{"compound": "orthorhombic AcGe2Ni", "space_group": "Pmmn", "system": "(012)-oriented surface, treated as non-magnetic", "method": "r²SCAN", "surface energy [J/m2]": 1.10}
{"compound": "tetragonal Ag2BrCl", "space_group": "P4/mmm", "method": "r²SCAN+rVV10", "volume [Å³/atom]": 22.2}
{"compound": "Zr2Sn2C", "space_group": "R-3m", "method": "r²SCAN", "net magnetic moment [μB/atom]": 0.00}
{"compound": "tetragonal AsInO4", "space_group": "I41/amd", "method": "HSE", "calculated least direct gap [eV]": 3.93}